DFT results

Within optB86b-vdW, La2ScAlO6 (P4/mmm) (remark: doubtful: it includes the strain energy of another functional's geometry) is found to have a ΔEf of -3.6 eV/atom.
Within PET-OMat-S (machine-learned potential), Sc2InN3 (P-3m1) is found to have a ΔEf of -1.2 eV/atom.
MnZnCl2Br2 (C2/m) was studied in DFT (LDA), where its ΔEf equals -1.3 eV/atom.
Within PET-OMat-S (machine-learned potential), Co6IrNi (P-6m2) is found to have a ΔEf of 0.0 eV/atom.
ordered Ta0.4Nb0.6P (Immm) was studied in MACE-MPA-0 (machine-learned potential), where its ΔEf equals -0.6 eV/atom.
PbNi3Mn4O12 (R-3) was studied in PBE+U, where its ΔEf equals -1.5 eV/atom.
Ca4VMn2O10 (I4/mmm) was studied in PBE+U, where its ΔEf equals -2.7 eV/atom.
Within DFT (LDA), TaNbCSi (R3m) is found to have a ΔEf of -0.5 eV/atom.
Within DFT-PBEsol, Ge6SiC5 (Cm) is found to have a ΔEf of 0.7 eV/atom.
SnHfO4 (Cmmm) was studied in DFT-PBE (remark: doubtful: it includes the strain energy of another functional's geometry), where its ΔEf equals -2.5 eV/atom.
Within PBE+D3(BJ), SnTeO4 (Cmmm) is found to have a ΔEf of -1.1 eV/atom.
Within SevenNet-l3i5+D3(BJ) (machine-learned potential), In5Ga3Te3Se5 (Cm) is found to have a ΔEf of -0.4 eV/atom.
NiGeSe2 (P4mm) was studied in r2SCAN+rVV10 (remark: doubtful: it includes the strain energy of another functional's geometry), where its ΔEf equals 0.0 eV/atom.
ScGaAs2 (R-3m) was studied in DFT-PBEsol, where its ΔEf equals -0.5 eV/atom.
Ba6Y2Cr4O15 (C2) was studied in PBE+U, where its ΔEf equals -2.9 eV/atom.
Within SevenNet-l3i5 (machine-learned potential), Ga3NPAs (P3m1) is found to have a ΔEf of -0.2 eV/atom.